DFT results

With DD-PBE0 on HSE06 geometries, we obtain for the Mg_Al–Y_Al pair in wurtzite AlN (charge 0, spin 1/2, about Cs symmetry, nucleus: N with 2 Al at 1.87 to 1.88 Å, 1 Mg at 2.12 Å and 1 Y at 2.17 Å, with the most spin) a ¹⁴N Fermi contact hyperfine constant of 22.4 MHz, a ¹⁴N anisotropic hyperfine constant b (A∥ = a + 2b) of 33.5 MHz, a C_Q(¹⁴N) of 5.26 MHz and a Voronoi atomic spin population ρ of 0.710 electrons.